First-principles data

Calculations on the (110) surface of PtPdCu2 [Fm-3m] (film thickness 8.4 Å) with hybrid DFT (HSE06) yield a calculated band gap of 0.00 eV.
With r2SCAN+SOC, we obtain for the (001) surface of Hf4TiN5 [I4/m] (film thickness 4.5 Å) a calculated band gap of 0.00 eV.
Calculations on the (001) surface of ZrFe4Si2 [P42/mnm] (film thickness 9.2 Å) with MS-PBEl yield a calculated band gap of 0.00 eV.
With hybrid DFT (HSE06), we obtain for RbKNa2Se2 [P4mm] a calculated band gap of 2.91 eV.
With HSE12s, we obtain for the (101) surface of Co4CuAl5 [P4/mmm] (film thickness 11.1 Å) a calculated band gap of 0.00 eV.
Calculations on the (10-10) surface of Sc3RhIn3Sn2 [P-62m] (film thickness 6.3 Å) with HISS yield a calculated band gap of 0.00 eV.
With hybrid DFT (HSE06), we obtain for NaPoSe2 [I41/amd] a calculated band gap of 0.00 eV.
With HSE12, we obtain for the (11-20) surface of K4ZnSb2 [R-3m] (film thickness 11.9 Å) a calculated band gap of 1.32 eV.